First-principles data

formula & system & functional & remark & result \\
\hline
2H-MoSe₂ (P63/mmc) substitutionally doped with sulfur to 3.2×10²⁰ cm⁻³ (1% of the selenium sites) & bulk layered crystal, periodic array of neutral dopants, at the undoped r2SCAN+rVV10 lattice, no spin-orbit coupling & r2SCAN on r2SCAN+rVV10 geometries & not checked against measurements & folding-corrected conduction band slope dE/dk relative to the undoped band's, at the energy one electron per dopant would fill up to 0.99; unfolded conduction-band spectral weight at the Fermi level expected for one electron per dopant 100 %; S character of the conduction band at the Fermi level corresponding to one electron per dopant 0.2 %; conduction-band character from the original atom on the dopant site before substitution, at the one-electron-per-dopant Fermi level 0.2 % \\
Cu-doped ZnTe (F-43m, 5.6×10²⁰ cm⁻³, 3.12% of Zn sites substituted) & periodic array of neutral dopants, at the undoped r2SCAN+rVV10 lattice, no spin-orbit coupling & TASK on r2SCAN geometries & not checked against measurements; the mass is rough, as the band is strongly mixed & band velocity at the Fermi surface normalized to the undoped band's (corrected for the dopant array's band folding) 0.90 \\